We ran HSE06 on Hg$_{7}$S$_{2}$Se$_{2}$Te$_{3}$ (C2/m, #12) and found that its calculated band gap is 0.0 eV.
We ran r2SCAN+rVV10 on InSBr (P3m1, #156) and found that its calculated band gap is 2.7 eV.
When ZrPtCu$_{2}$ (Cmcm, #63) is calculated with PBEsol, the calculated band gap is 0.0 eV.
When MgNbGa$_{2}$ (P4/mmm, #123) is calculated with TASK, the calculated band gap is 0.0 eV.
When TaWN$_{2}$ (Pmn2$_{1}$, #31) is calculated with HSE06, the calculated band gap is 0.0 eV.
As measured, unstrained Pt3In (Cu3Au type, Pm-3m) has a band gap of 0 eV (a metal, no gap). When Cu3Au-type Pt$_{3}$In (uniaxial strain ε = +3.6% along [001]) is calculated with r2SCAN, the calculated band gap is 0.0 eV.
We ran r2SCAN on CaAuGe (P-6m2) and found that its calculated band gap is 0.0 eV.
We ran HSE06 on YNiHgGe$_{2}$ (I$\bar{4}$m2, #119) (in the unit cell of YNiHgSi$_{2}$) and found that its calculated band gap is 0.0 eV.